Calculated properties

C16H15N3O2 (No. 9) was studied in r²SCAN+rVV10 shifted to the HSE06 gap, where its index of refraction at 589 nm almost perpendicular to the ab-plane equals 1.59, its refractive index along the b axis at 589 nm equals 1.93 and its refractive index at 589 nm for light polarized at 8° to a equals 2.20. Within r²SCAN shifted to the HSE06 gap + spin-orbit coupling, Ca2Fr3I2Cl5 (No. 139) is found to have a refractive index for 589 nm light polarised normal to the c axis of 1.78 and a refractive index along the c axis at 589 nm of 1.80. Within r²SCAN+U shifted to the HSE06 gap, NiSr3Ge2O8 (No. 164) is found to have a refractive index for 589 nm light polarised normal to the c axis of 1.83 and a refractive index along the c axis at 589 nm of 1.89. PdBaF4 (No. 70) was studied in r²SCAN shifted to the HSE06 gap, where its refractive index along the a axis at 589 nm equals 1.67, its refractive index along the b axis at 589 nm equals 1.57 and its refractive index along the c axis at 589 nm equals 1.67. Al2Ba5As6 (No. 55) was studied in r²SCAN+rVV10 shifted to the HSE06 gap, where its refractive index along the a axis at 589 nm equals 3.56, its refractive index along the b axis at 589 nm equals 3.63 and its refractive index along the c axis at 589 nm equals 3.08. Within r²SCAN shifted to the HSE06 gap + spin-orbit coupling, Bi2ScInO6 (R3) is found to have a refractive index for 589 nm light polarised normal to the c axis of 2.38 and a refractive index along the c axis at 589 nm of 2.29. Within r²SCAN+U shifted to the HSE06 gap, CH3CeO7S (P41) is found to have a refractive index for 589 nm light polarised normal to the c axis of 1.63 and a refractive index along the c axis at 589 nm of 1.61. tetragonal BiOI (P4/nmm) was studied in r²SCAN shifted to the HSE06 gap + spin-orbit coupling, where its refractive index for 589 nm light polarised normal to the c axis equals 3.35 and its refractive index along the c axis at 589 nm equals 2.88. NaPaBr4 (C2/m) was studied in r²SCAN+rVV10 shifted to the HSE06 gap, where its refractive index along the b axis at 589 nm equals 1.44, its refractive index at 589 nm for light polarized at 52° to a equals 1.95 and its 589 nm refractive index for polarization 25° off the c-axis equals 1.99. BaYb(CN2)Cl2 (Cm) was studied in r²SCAN shifted to the HSE06 gap, where its refractive index along the b axis at 589 nm equals 1.83, its 589 nm refractive index for polarization 28° off the c-axis equals 1.86 and its refractive index at 589 nm for light polarized at 20° to a equals 2.06. Within r²SCAN+U shifted to the HSE06 gap, SnCrLi4O6 (No. 5) is found to have a 589 nm refractive index for polarization 15° off the c-axis of 1.92, a refractive index at 589 nm for light polarized at 35° to a of 2.09 and a refractive index along the b axis at 589 nm of 2.15. Ir2RhBa4O10 (No. 36) was studied in r²SCAN shifted to the HSE06 gap, where its refractive index along the a axis at 589 nm equals 2.44, its refractive index along the b axis at 589 nm equals 4.25 and its refractive index along the c axis at 589 nm equals 4.56. NaAtO3 (No. 62) was studied in r²SCAN shifted to the HSE06 gap, where its refractive index along the a axis at 589 nm equals 2.03, its refractive index along the b axis at 589 nm equals 2.23 and its refractive index along the c axis at 589 nm equals 2.17. C11H15N3O5 (No. 2) was studied in r²SCAN+rVV10 shifted to the HSE06 gap, where its real part of the refractive index at 589 nm with the electric field 27° off the b axis equals 1.54, its refractive index at 589 nm for light polarized at 48° to a equals 1.75 and its refractive index at 589 nm for light polarized at 52° to a equals 1.79. Within r²SCAN shifted to the HSE06 gap, RuZnLa2O6 (No. 11) is found to have a refractive index along the b axis at 589 nm of 1.96, a refractive index along the a axis at 589 nm of 2.34 and a n(589 nm, E ⊥ ab) of 2.56. Within r²SCAN+rVV10 shifted to the HSE06 gap, RbAmPS4 (P21/m) is found to have a 589 nm refractive index for polarization 31° off the c-axis of 2.39, a refractive index along the b axis at 589 nm of 2.62 and a refractive index at 589 nm for light polarized at 11° to a of 2.82. Within r²SCAN shifted to the HSE06 gap, AlNa3O3 (No. 14) is found to have a refractive index along the b axis at 589 nm of 1.58, a refractive index at 589 nm for light polarized at 32° to a of 1.58 and a 589 nm refractive index for polarization 28° off the c-axis of 1.59. Within r²SCAN+rVV10 shifted to the HSE06 gap, YHoRb2Se4 (No. 10) is found to have a n(589 nm, E ⊥ ab) of 2.31, a refractive index along the b axis at 589 nm of 2.44 and a refractive index along the a axis at 589 nm of 2.44. ThPbTl2Se4 (No. 10) was studied in r²SCAN shifted to the HSE06 gap + spin-orbit coupling, where its refractive index at 589 nm for light polarized at 33° to a equals 3.63, its refractive index along the b axis at 589 nm equals 3.74 and its 589 nm refractive index for polarization 51° off the c-axis equals 3.77. Be2PbRb2F8 (No. 166) was studied in r²SCAN shifted to the HSE06 gap, where its refractive index for 589 nm light polarised normal to the c axis equals 1.54 and its refractive index along the c axis at 589 nm equals 1.55. Within r²SCAN+rVV10 shifted to the HSE06 gap, C6H9Cl3O (No. 14) is found to have a refractive index at 589 nm nearly parallel to a* of 1.60, a refractive index along the b axis at 589 nm of 1.65 and a 589 nm refractive index for polarization 4° off the c-axis of 1.66. CoTi3V2P6O24 (No. 1) was studied in r²SCAN+U shifted to the HSE06 gap, where its refractive index at 589 nm for light polarized at 35° to a equals 1.39, its refractive index at 589 nm for light polarized at 55° to a equals 1.91 and its 589 nm refractive index for polarization 59° off the c-axis equals 1.91. Zn2CdK2O4 (No. 12) was studied in r²SCAN shifted to the HSE06 gap, where its n(589 nm, E ⊥ ab) equals 1.88, its refractive index along the a axis at 589 nm equals 1.95 and its refractive index along the b axis at 589 nm equals 1.97. CdNdFrSe3 (No. 63) was studied in r²SCAN+rVV10 shifted to the HSE06 gap, where its refractive index along the a axis at 589 nm equals 2.53, its refractive index along the b axis at 589 nm equals 2.39 and its refractive index along the c axis at 589 nm equals 2.54. MoMgAc2O6 (No. 2) was studied in r²SCAN+U shifted to the HSE06 gap, where its 589 nm refractive index for polarization 34° off the c-axis equals 2.18, its refractive index at 589 nm for light polarized at 28° to a equals 2.25 and its real part of the refractive index at 589 nm with the electric field 31° off the b axis equals 2.26. ErPrCs2Se4 (No. 10) was studied in r²SCAN+rVV10 shifted to the HSE06 gap, where its n(589 nm, E ⊥ ab) equals 2.37, its refractive index along the b axis at 589 nm equals 2.49 and its refractive index along the a axis at 589 nm equals 2.49. Within r²SCAN+rVV10 shifted to the HSE06 gap, C13H17NO2Se (P-1) is found to have a refractive index at 589 nm for light polarized at 32° to a of 1.63, a real part of the refractive index at 589 nm with the electric field 11° off the b axis of 1.85 and a 589 nm refractive index for polarization 49° off the c-axis of 1.98. Within r²SCAN+U shifted to the HSE06 gap, MnPbAg2F8 (No. 10) is found to have a refractive index along the b axis at 589 nm of 2.03, a refractive index at 589 nm nearly parallel to a* of 2.05 and a 589 nm refractive index for polarization 4° off the c-axis of 2.17. GdAuS2 (R-3m) was studied in r²SCAN+rVV10 shifted to the HSE06 gap, where its refractive index for 589 nm light polarised normal to the c axis equals 2.42 and its refractive index along the c axis at 589 nm equals 2.76. CeTl2GeS4 (No. 10) was studied in r²SCAN+rVV10 shifted to the HSE06 gap, where its refractive index at 589 nm for light polarized at 45° to a equals 3.30, its refractive index along the b axis at 589 nm equals 3.37 and its 589 nm refractive index for polarization 28° off the c-axis equals 3.50. Within r²SCAN shifted to the HSE06 gap + spin-orbit coupling, RbIF2 (No. 166) is found to have a refractive index for 589 nm light polarised normal to the c axis of 1.52 and a refractive index along the c axis at 589 nm of 1.76. Within r²SCAN+rVV10 shifted to the HSE06 gap, InYTe2 (No. 156) is found to have a refractive index for 589 nm light polarised normal to the c axis of 3.53 and a refractive index along the c axis at 589 nm of 4.51.